1. Li3Rh (Fm-3m): DFT-r2SCAN formation enthalpy 0.00 eV atom⁻¹